Relaxed structures from a DFT study of the etch step *YCl + HCl(g) → *YCl-Cl + H (on 1 O) (HCl splitting its H-Cl bond; once the site has reacted with 1 HCl) on bare bixbyite Y2O3(111)

They can include metastable forms, forms that only their symmetry keeps from distorting, and reference structures, such as a clean host or a free molecule. Many lattices were held, and may come from another functional. Learned potentials proposed many of the starting structures, and made any amorphous part.

A slab (2 Cl, 2 H, 72 O and 48 Y atoms), relaxed in r2SCAN+rVV10 with the first 40 atoms held:
124
Lattice="14.9658 0 0 -7.4829 12.9608 0 0 0 25" pbc="T T F"
O -0.028 6.558 6
O -1.793 9.699 6
O 1.81 9.658 6.001
O 3.585 6.307 6.317
O -3.818 6.697 6.316
O 0.222 12.912 6.317
O 9.199 3.11 6.449
O 7.665 6.412 6.45
O 10.955 0.029 6.457
O 5.573 3.434 6.451
O 2.027 3.454 6.459
O 9.457 9.473 6.458
Y -0.003 8.639 6.75
Y 7.278 2.026 6.811
Y 9.565 5.29 6.811
Y 5.596 5.64 6.811
Y -1.866 5.791 6.893
Y 3.394 8.45 6.894
Y -1.538 11.675 6.894
Y 11.103 2.109 7.04
Y 3.754 2.286 7.041
Y 1.62 5.534 7.039
Y 7.582 8.562 7.041
Y -3.504 8.785 7.039
Y 1.873 11.597 7.039
Y 0.318 2.337 7.259
Y -5.621 11.512 7.259
Y 5.294 12.068 7.259
O 1.976 0.774 7.368
O 13.301 1.325 7.368
O 7.161 10.857 7.368
O 5.379 0.816 7.641
O 11.563 4.25 7.64
O 5.496 7.889 7.642
O -0.355 4.382 7.806
O 3.86 10.463 7.806
O -3.515 11.071 7.805
O -1.696 7.598 8.076
O 1.743 7.694 8.076
O -0.058 10.624 8.076
O 7.541 2.295 8.974
O 5.674 5.277 8.977
O 9.205 5.404 8.977
O 11.002 1.898 9.216
O 3.622 2.486 9.213
O 7.82 8.572 9.213
O 1.998 5.138 9.368
O -4.059 8.652 9.357
O -5.809 11.653 9.443
O 2.041 12.135 9.358
O 5.516 12.15 9.437
O 0.281 2.103 9.451
Y 2.144 0.883 9.819
Y 5.594 1.33 9.83
Y 11.007 4.156 9.818
Y 5.851 7.44 9.802
Y 7.175 10.667 9.813
Y 13.122 1.392 9.869
Y -0.003 4.324 10.025
Y 7.479 4.317 10.025
Y -3.742 10.798 10.015
Y 3.731 10.806 10.018
Y 9.094 1.191 10.209
Y 3.943 4.48 10.222
Y 1.828 7.258 10.217
Y 9.383 7.294 10.229
Y -2.144 7.758 10.2
Y 0.301 10.93 10.216
O -0.29 6.537 10.609
O 2.009 9.462 10.642
O -1.708 9.94 10.574
O -2.013 3.488 10.704
O 5.458 9.448 10.673
O -3.447 12.947 10.683
O 7.158 0.061 10.842
O 11.333 6.147 10.826
O 3.962 6.744 10.827
O 5.738 3.247 11.047
O 9.273 3.389 11.061
O 7.404 6.361 11.065
O 13.181 0.859 12.017
O 1.691 1.057 11.956
O 7.501 10.994 11.966
O 0.351 4.265 12.243
O -3.984 10.539 12.231
O 3.724 11.144 12.239
O 9.501 0.794 12.321
O 3.388 4.391 12.395
O 9.579 7.831 12.402
O 0.272 10.689 12.556
O 1.655 7.356 12.714
O -1.994 7.859 12.669
Y -0.319 6.318 12.793
Y -1.864 10.082 12.764
Y 2.192 9.611 12.863
Y 5.61 9.926 12.904
Y -1.638 3.103 13.002
Y 11.207 6.352 13.001
Y 3.838 6.527 12.999
Y -3.946 12.821 12.997
Y 7.473 0.012 13.085
Y 9.021 9.934 13.133
Y 0.063 0.056 13.183
Y 11.408 0.209 13.206
Y 1.873 2.873 13.153
Y 5.405 3.338 13.219
Y 7.679 6.609 13.232
Y 9.339 3.014 13.259
O 7.277 2.198 13.506
O -2.03 5.183 13.588
O 9.375 5.218 13.599
O 5.758 5.528 13.586
O 4.04 8.606 13.564
O -1.955 12.123 13.573
O 3.806 1.945 13.726
O 11.372 2.347 13.693
O 7.254 8.703 13.722
O 0.028 2.068 14.031
O -5.707 11.92 14.018
O 5.708 11.908 14.247
Cl 2.004 11.982 15.008
H 5.748 11.768 15.198
H 9.301 1.015 16.016
Cl 9.2 2.275 16.344

A slab (2 Cl, 2 H, 72 O and 48 Y atoms), relaxed in r2SCAN+rVV10 with the first 40 atoms held:
124
Lattice="14.9658 0 0 -7.4829 12.9608 0 0 0 25" pbc="T T F"
O -0.028 6.558 6
O -1.793 9.699 6
O 1.81 9.658 6.001
O 3.585 6.307 6.317
O -3.818 6.697 6.316
O 0.222 12.912 6.317
O 9.199 3.11 6.449
O 7.665 6.412 6.45
O 10.955 0.029 6.457
O 5.573 3.434 6.451
O 2.027 3.454 6.459
O 9.457 9.473 6.458
Y -0.003 8.639 6.75
Y 7.278 2.026 6.811
Y 9.565 5.29 6.811
Y 5.596 5.64 6.811
Y -1.866 5.791 6.893
Y 3.394 8.45 6.894
Y -1.538 11.675 6.894
Y 11.103 2.109 7.04
Y 3.754 2.286 7.041
Y 1.62 5.534 7.039
Y 7.582 8.562 7.041
Y -3.504 8.785 7.039
Y 1.873 11.597 7.039
Y 0.318 2.337 7.259
Y -5.621 11.512 7.259
Y 5.294 12.068 7.259
O 1.976 0.774 7.368
O 13.301 1.325 7.368
O 7.161 10.857 7.368
O 5.379 0.816 7.641
O 11.563 4.25 7.64
O 5.496 7.889 7.642
O -0.355 4.382 7.806
O 3.86 10.463 7.806
O -3.515 11.071 7.805
O -1.696 7.598 8.076
O 1.743 7.694 8.076
O -0.058 10.624 8.076
O 7.542 2.292 8.973
O 5.672 5.274 8.978
O 9.207 5.405 8.976
O 11.003 1.898 9.215
O 3.625 2.487 9.216
O 7.82 8.572 9.213
O 1.999 5.136 9.373
O -4.058 8.652 9.356
O -5.809 11.654 9.442
O 2.038 12.135 9.355
O 5.516 12.152 9.438
O 0.278 2.103 9.453
Y 2.142 0.884 9.822
Y 5.593 1.33 9.83
Y 11.012 4.159 9.812
Y 5.85 7.442 9.803
Y 7.174 10.669 9.815
Y 13.121 1.392 9.875
Y -0.004 4.324 10.028
Y 7.477 4.321 10.014
Y -3.744 10.798 10.014
Y 3.731 10.805 10.019
Y 9.096 1.185 10.203
Y 3.942 4.479 10.229
Y 1.828 7.261 10.22
Y 9.383 7.295 10.227
Y -2.143 7.76 10.199
Y 0.3 10.931 10.216
O -0.29 6.536 10.61
O 2.005 9.464 10.639
O -1.71 9.942 10.571
O 12.949 3.488 10.711
O 5.46 9.449 10.671
O -3.447 12.948 10.683
O 11.333 6.149 10.825
O 3.963 6.742 10.827
O 7.159 0.069 10.853
O 9.274 3.385 11.046
O 5.751 3.241 11.059
O 7.404 6.358 11.061
O 13.167 0.872 12.029
O 1.69 1.061 11.959
O 7.502 11.001 11.966
O 0.346 4.264 12.247
O -3.984 10.541 12.23
O 3.726 11.151 12.227
O 9.501 0.796 12.326
O 3.392 4.391 12.4
O 9.58 7.834 12.4
O 0.265 10.696 12.544
O 1.654 7.357 12.713
O -1.992 7.861 12.666
Y -0.32 6.318 12.794
Y -1.866 10.085 12.761
Y 2.192 9.619 12.868
Y 5.609 9.933 12.907
Y -1.646 3.103 13.016
Y 11.207 6.358 13
Y 3.839 6.53 13.002
Y -3.947 12.824 12.996
Y 7.477 0.009 13.09
Y 9.02 9.939 13.134
Y 0.059 0.057 13.197
Y 11.409 0.202 13.223
Y 1.873 2.875 13.156
Y 9.345 3.017 13.216
Y 5.415 3.337 13.228
Y 7.678 6.61 13.228
O 7.307 2.206 13.578
O -2.035 5.185 13.589
O 9.377 5.216 13.589
O 5.76 5.526 13.585
O 4.038 8.61 13.554
O -1.952 12.129 13.571
O 3.812 1.948 13.725
O 11.353 2.345 13.742
O 7.253 8.701 13.71
O 0.026 2.074 14.034
O -5.704 11.924 14.016
O 5.71 11.912 14.234
Cl 2.031 11.813 14.962
H 5.697 11.743 15.188
H 3.54 11.352 16.481
Cl 4.591 11.132 17.221

A slab (2 Cl, 2 H, 72 O and 48 Y atoms), relaxed in r2SCAN+rVV10 with the first 40 atoms held:
124
Lattice="14.9658 0 0 -7.4829 12.9608 0 0 0 25" pbc="T T F"
O -0.028 6.558 6
O -1.793 9.699 6
O 1.81 9.658 6.001
O 3.585 6.307 6.317
O -3.818 6.697 6.316
O 0.222 12.912 6.317
O 9.199 3.11 6.449
O 7.665 6.412 6.45
O 10.955 0.029 6.457
O 5.573 3.434 6.451
O 2.027 3.454 6.459
O 9.457 9.473 6.458
Y -0.003 8.639 6.75
Y 7.278 2.026 6.811
Y 9.565 5.29 6.811
Y 5.596 5.64 6.811
Y -1.866 5.791 6.893
Y 3.394 8.45 6.894
Y -1.538 11.675 6.894
Y 11.103 2.109 7.04
Y 3.754 2.286 7.041
Y 1.62 5.534 7.039
Y 7.582 8.562 7.041
Y -3.504 8.785 7.039
Y 1.873 11.597 7.039
Y 0.318 2.337 7.259
Y -5.621 11.512 7.259
Y 5.294 12.068 7.259
O 1.976 0.774 7.368
O 13.301 1.325 7.368
O 7.161 10.857 7.368
O 5.379 0.816 7.641
O 11.563 4.25 7.64
O 5.496 7.889 7.642
O -0.355 4.382 7.806
O 3.86 10.463 7.806
O -3.515 11.071 7.805
O -1.696 7.598 8.076
O 1.743 7.694 8.076
O -0.058 10.624 8.076
O 7.554 2.283 8.984
O 5.679 5.279 8.971
O 9.204 5.4 8.978
O 11.004 1.897 9.221
O 3.618 2.482 9.21
O 7.823 8.571 9.211
O 1.989 5.142 9.361
O -4.061 8.651 9.355
O -5.808 11.652 9.441
O 2.048 12.144 9.371
O 5.522 12.151 9.442
O 0.272 2.1 9.457
Y 2.145 0.882 9.815
Y 5.606 1.326 9.842
Y 10.996 4.155 9.819
Y 5.851 7.435 9.798
Y 7.177 10.664 9.808
Y 13.107 1.384 9.882
Y -0.002 4.332 10.01
Y 7.483 4.309 10.035
Y -3.742 10.796 10.012
Y 3.73 10.799 10.012
Y 3.941 4.483 10.2
Y 1.825 7.269 10.217
Y 9.38 7.291 10.225
Y -2.148 7.76 10.196
Y 0.302 10.935 10.22
Y 9.104 1.198 10.254
O -0.292 6.537 10.612
O 2.014 9.466 10.64
O -1.715 9.937 10.567
O -2.011 3.486 10.708
O 5.465 9.444 10.664
O -3.444 12.947 10.686
O 11.333 6.146 10.82
O 3.955 6.743 10.815
O 7.185 0.066 10.878
O 5.714 3.261 11.018
O 9.281 3.383 11.075
O 7.404 6.362 11.06
O 1.678 1.046 11.95
O 7.502 11.001 11.963
O 13.1 0.892 12.072
O 0.346 4.262 12.241
O -3.983 10.543 12.232
O 3.754 11.153 12.223
O 9.551 0.839 12.402
O 3.373 4.386 12.373
O 9.582 7.835 12.397
O 0.254 10.677 12.521
O 1.646 7.353 12.721
O -1.998 7.852 12.671
Y -0.327 6.331 12.793
Y -1.863 10.077 12.76
Y 2.191 9.612 12.885
Y 5.623 9.906 12.891
Y -1.548 3.123 12.955
Y 11.195 6.344 12.992
Y 3.828 6.522 12.988
Y -3.939 12.813 12.998
Y 1.886 2.862 13.143
Y 9.026 9.934 13.131
Y 0.011 12.945 13.142
Y 0.061 0.045 13.187
Y 5.369 3.347 13.194
Y 7.672 6.609 13.228
Y 11.38 0.096 13.28
Y 9.212 3.002 13.342
O 7.203 2.19 13.351
O 4.05 8.595 13.525
O -2.04 5.16 13.573
O 9.362 5.212 13.557
O 5.75 5.529 13.563
O -1.947 12.115 13.583
O 3.794 1.938 13.72
O 7.263 8.704 13.719
O 11.48 2.367 13.913
O 0.044 2.067 14.024
O -5.712 11.923 14.016
O 5.728 11.873 14.264
H 11.244 2.5 14.852
Cl 2.061 11.61 14.898
H 5.776 11.697 15.209
Cl 9.296 2.173 15.887
